DFT results

We ran DFT (LDA) on Ta3Ge (I-4) and found that its magnetic moment is 0.00 μB per atom.